* corundum (alumina), substitutional nitrogen on the oxygen site paired with substitutional zinc on the aluminum site (N_{O}–Zn_{Al}), ground-state configuration in each charge state: HSE06 hybrid DFT (remark: the pair may not be bound; not checked against measurements) lowest eigenvalue of the elastic dipole tensor in charge state -2, with the Fermi level at the VBM (positive for lattice expansion) 4.2 eV, intermediate principal value of the force dipole tensor (elastic dipole, positive for dilation of the crystal) in the -2 charge state, EF at the valence band top 22.5 eV, P1 in the -2 charge state for EF = Ev (elastic dipole principal values ordered P1 ≥ P2 ≥ P3, positive for dilatation of the crystal) 24.0 eV
* β-gallium oxide (C2/m, #12), substitutional iron on the gallium site paired with substitutional zinc on the gallium site (Fe_{Ga}–Zn_{Ga}), ground-state configuration in each charge state: HSE06 hybrid DFT (remark: the spin is unsure; the supercell may bias an open shell's anisotropy; not checked against measurements) lowest eigenvalue of the elastic dipole tensor in charge state +1, with the Fermi level at the VBM (positive for lattice expansion) -2.3 eV, intermediate principal value of the force dipole tensor (elastic dipole, positive for dilation of the crystal) in the +1 charge state, EF at the valence band top -1.0 eV, P1 in the +1 charge state for EF = Ev (elastic dipole principal values ordered P1 ≥ P2 ≥ P3, positive for dilatation of the crystal) 1.1 eV
* baddeleyite-type hafnium oxide, substitutional sulfur on the oxygen site paired with substitutional tantalum on the hafnium site (S_{O}–Ta_{Hf}), ground-state configuration in each charge state: HSE06 hybrid DFT (remark: not checked against measurements) lowest eigenvalue of the elastic dipole tensor in charge state +1, with the Fermi level at the VBM (positive for lattice expansion) -5.5 eV, intermediate principal value of the force dipole tensor (elastic dipole, positive for dilation of the crystal) in the +1 charge state, EF at the valence band top 2.3 eV, P1 in the +1 charge state for EF = Ev (elastic dipole principal values ordered P1 ≥ P2 ≥ P3, positive for dilatation of the crystal) 18.1 eV
* wurtzite GaN (P63mc), B on Ga's site next to S on N's site, in its lowest form at each charge: DD-r2SCAN (remark: not checked against measurements) lowest eigenvalue of the elastic dipole tensor in charge state +1, with the Fermi level at the VBM (positive for lattice expansion) -3.6 eV, intermediate principal value of the force dipole tensor (elastic dipole, positive for dilation of the crystal) in the +1 charge state, EF at the valence band top -1.6 eV, P1 in the +1 charge state for EF = Ev (elastic dipole principal values ordered P1 ≥ P2 ≥ P3, positive for dilatation of the crystal) 5.9 eV